DFT results

crystal & space group & system & method & remark & result & lab value \\
\hline
(100)-oriented TiO$_{2}$-II surface & - & film 6.9 angstroms in thickness & DFT (PBE) & - & avg. NN distance r$_{NN}$ 1.847 Å; height difference between the highest and lowest nuclei in the film 6.640 Å; closest atom–atom distance 1.781 Å & - \\
(100)-oriented AuIn$_{2}$ surface & P4/nmm, No. 129 & film 7.1 angstroms in thickness & PET-OMat-S (machine-learned potential) & - & specific surface energy 0.3 J/m² & - \\
TaRu$_{2}$Al & P4/mmm, No. 123 & - & MACE-MPA-0 (machine-learned potential) & - & K$_{0}$ 268 GPa & - \\
YSc$_{2}$AlN$_{4}$ & I-4m2, No. 119 & - & DFT-LDA & - & atomic volume 11 Å³ per atom & - \\
ilmenite-type MgGeO$_{3}$ & R-3, No. 148 & gallium replacing magnesium, 1-in-8 replacement & PET-OMat-S (machine-learned potential) & - & substitution energy E$_{sub}$ 3.2 eV & - \\
(0001)-oriented Gd$_{2}$O$_{3}$ surface & R-3c, No. 167 & film 7.5 angstroms in thickness & DFT (PBEsol) & - & valence band maximum below the vacuum level 3.3 eV & - \\
(110)-oriented MgWO$_{4}$ surface & I4$_{1}$/amd, No. 141 & film 7.1 angstroms in thickness & DFT (PBEsol) & - & specific surface energy 0.7 J/m² & - \\
HfMo2 & Fd-3m & Nb substituting for Hf, 1 in 8 & PET-OMat-S (machine-learned potential) & - & substitution energy E$_{sub}$ 0.6 eV & - \\
(001)-oriented Mg$_{6}$SiSn$_{2}$ surface & Immm, No. 71 & film 14.0 angstroms in thickness & DFT (PBEsol) & - & CBM depth below vacuum 3.8 eV & - \\
CdIn$_{2}$Se$_{4}$ & I-42m, No. 121 & - & HSE06@PBE & - & theoretical band gap 1.5 eV & CdIn2Se4 (phase not stated): band gap 1.55 eV (298 K) \\
TiCrO$_{2}$Cl$_{2}$ & - & 2D form & DFT (PBEsol) & - & cell parameter a 3.216 Å; cell length b 3.844 Å; avg. NN distance r$_{NN}$ 2.102 Å; thickness excluding van der Waals radii 5.191 Å; average distance d$_{avg}$ from Ti to the 4 nearest atoms 2.020 Å & - \\
(110)-oriented L10 PdAu surface & P4/mmm, No. 123 & film 8.0 angstroms in thickness & r2SCAN meta-GGA & doubtful: it includes the strain energy of another functional's geometry & specific surface energy 1.4 J/m² & - \\